Computed values

* ordered GaTa0.25Nb0.75O4 in C2: r2SCAN mixing energy relative to GaTaO4 and GaNbO4 in the P2/c structure -0.165 meV/atom